Computed values

Task: estimate the transition-state theory on ωB97M(2)//ωB97M-V result for the gas-phase reaction Al(acac)3 + NH3 → Al(NH2)(acac)2 + Hacac (acac: acetylacetonato) (remark: not checked against measurements; the barrier from the reactants' complex may be much higher).
Answer: log10 k_eff (s⁻¹) per molecule at 100 Pa co-reactant pressure and 200 °C -12.5, log10 k_eff (s⁻¹) per molecule at 100 Pa co-reactant pressure and 300 °C -9.8 and log10 k_eff (s⁻¹) per molecule at 100 Pa co-reactant pressure and 400 °C -8.0